Calculated properties

When the (11-20) surface of Mg4IrPdIn2 (P-6m2) (11.5 Å film) is calculated with HSE (remark: doubtful: it includes the strain energy of another functional's geometry), the surface formation energy is 1.05 J m-2.
We ran GGA-PBEsol on the PtTa8(100) surface (I4/mmm) (slab thickness = 19.2 Å) and found that its surface formation energy is 3.40 J m-2.